We ran r²SCAN on Li2EuYbH6 (P4/mmm) and found that its shear modulus is 55.7 GPa and its E-modulus is 123 GPa.
We ran r²SCAN on Mn4Co2Ga2C (I4/mmm) and found that its density is 7.51 g/cm^3, its atomization energy per atom is 4.17 eV/atom and its Fermi-level density of states is 0.40 per eV per atom.
We ran r²SCAN on LiYbSb (Pnma) and found that its density is 7.06 g/cm^3, its energy above the lowest-energy combination of other phases is -67 meV per atom, its atomization energy per atom is 3.10 eV/atom and its Fermi-level density of states is 0.26 per eV per atom.
When La(OH)₃·H₂O (Pm) is calculated with r2SCAN+rVV10, the density is 3.81 g/cm^3, the energy above the lowest-energy combination of other phases is 47 meV per atom and the atomization energy per atom is 4.49 eV/atom.